Simulation summary

Task: estimate the DFT-PBEsol result for a neutral Si vacancy in Ti$_{2}$SiGe (Pmmm, #47) (32-atom cell, from the pure elements) (remark: doubtful: it includes the strain energy of another functional's geometry).
Answer: E$_{f}$ 2.16 eV

Q: What does RPBE give for a neutral H interstitial in Rb2MnTe2 (C2/c) (30-atom cell, from the pure elements) (remark: doubtful: it includes the strain energy of another functional's geometry)?
A: The E$_{f}$ is 0.79 eV.

Task: estimate the DFT-PBEsol result for a neutral N vacancy in Zr$_{3}$CN$_{2}$ (P-3m1, #164) (24-atom cell, from the pure elements).
Answer: E$_{f}$ 3.39 eV

Q: What does DFT-PBE give for a neutral Mg-on-Au antisite in Mg$_{2}$AuCu$_{3}$ (R-3m, #166) (under -0.75% of biaxial strain in the (0001) plane ({111} on the underlying cubic axes), 24-atom cell, from the pure elements)?
A: The E$_{f}$ is 0.96 eV.

Q: What does r2SCAN+D3(BJ) give for a neutral In vacancy in InGaP$_{2}$ (R-3m, #166) (28-atom cell, from the pure elements)?
A: The E$_{f}$ is 2.23 eV.

Q: What does DFT-PBEsol give for a neutral S vacancy in a sheet of ZrS$_{2}$ (36-atom cell, Zr-rich)?
A: The E$_{f}$ is 0.47 eV.

Task: estimate the DFT (LDA) result for a neutral Sn vacancy (site 2 of 6) in Sn$_{3}$Ge$_{2}$ (Cm, #8) (30-atom cell, Ge-rich) (remark: doubtful: it includes the strain energy of another functional's geometry).
Answer: E$_{f}$ 1.37 eV

Task: estimate the PET-OMat-S+D3(BJ) (machine-learned potential) result for a neutral In vacancy (site 3 of 3) in AlIn$_{3}$O$_{6}$ (R3, #146) (40-atom cell, from the pure elements).
Answer: E$_{f}$ 7.81 eV

Q: What does MACE-MPA-0 (machine-learned potential) give for a neutral S vacancy (site 2 of 3) in Ge4S7Se (R3m) (24-atom cell, from the pure elements)?
A: The E$_{f}$ is 0.63 eV.

Task: estimate the PBE+D3(BJ) result for a neutral Cu interstitial in Sn2GeSSe5 (P1) (36-atom cell, from the pure elements).
Answer: E$_{f}$ -0.08 eV

Task: estimate the MACE-MPA-0+D3(BJ) (machine-learned potential) result for a neutral Zn-on-Mg antisite (site 2 of 3) in MgZnSe$_{2}$ (P3m1, #156) (36-atom cell, from the pure elements).
Answer: E$_{f}$ 1.14 eV

Task: estimate the DFT-PBEsol result for a neutral Te vacancy (next to 3 Cd and 1 Zn) in CdZnTe2 (P3m1) (36-atom cell, from the pure elements) (remark: doubtful).
Answer: E$_{f}$ 2.04 eV

Task: estimate the PET-OMat-S (machine-learned potential) result for a neutral In-on-Al antisite in InAl$_{2}$Sb$_{3}$ (I-4m2, #119) (30-atom cell, from the pure elements).
Answer: E$_{f}$ 0.08 eV

Q: What does DFT-PBEsol give for a neutral Se-on-Sn antisite in a sheet of SnSSe (under +2.4% of biaxial strain in its plane, 36-atom cell, from the pure elements)?
A: The E$_{f}$ is 1.71 eV.

Q: What does revPBE give for a neutral O vacancy (next to 1 Al) in Al$_{4}$SnO$_{8}$ (C2/m, #12) (26-atom cell, from the pure elements) (remark: doubtful: it includes the strain energy of another functional's geometry)?
A: The E$_{f}$ is 4.46 eV.

Task: estimate the PET-OMat-S (machine-learned potential) result for a neutral P vacancy (site 3 of 5) in InGa$_{3}$AlP$_{5}$ (R3m, #160) (40-atom cell, from the pure elements).
Answer: E$_{f}$ 3.62 eV